- CaAg2ZnF8 (C2/m), (010) surface, 10.3 Å film: HSE03 (remark: doubtful: it includes the strain energy of another functional's geometry) E$_{surf}$ 0.20 J/m^2
- AlSiCN (P3m1), (11-20) surface, 9.3 Å film: WC (remark: doubtful: it includes the strain energy of another functional's geometry) E$_{surf}$ 2.61 J/m^2
- Cd$_3$SSe$_2$ (P6$_3$mc), (10$\bar{1}$0) facet, film thickness 3.7 Å: DFT (PBEsol) E$_{surf}$ 0.28 J/m^2
- AuBi$_2$Sb (gold bismuth antimonide) (R$\bar{3}$m), (10$\bar{1}$0) facet, film thickness 6.2 Å: r2SCAN+D4+SOC (remark: doubtful: it includes the strain energy of another functional's geometry) E$_{surf}$ 0.49 J/m^2